DFT results

Within LDA, orthorhombic AlRu4Ti2Hf (Pmmm) (remark: doubtful: it includes the strain energy of another functional's geometry) is found to have a Hf3Ru4Al–Ti3Ru4Al mixing energy (Pmmm endmembers as reference) of 25.94 meV atom⁻¹.